Zn2LaSb in P4/mmm, no. 123 by PBEsol → Debye temperature (elastic) 256.1 K
Y2NiZnSi2 in Pmm2, at 2.5 GPa by r²SCAN+rVV10 → cell volume per atom 18 Å3/atom